| crystal | space group | case | functional | a-axis length [angstrom] | b-axis length [angstrom] | unit cell dimension c [angstrom] | volumetric mass density [g/cm³] | mean nearest-neighbour distance [angstrom] | d_min(In–first shell) [angstrom] |
|---|---|---|---|---|---|---|---|---|---|
| Sr₂IrInO₆ | C2/m | biaxial ε∥ = +0.75%, (001) plane | r2SCAN | 9.921 | 5.710 | 5.777 | 7.219 | 2.097 | 2.141 |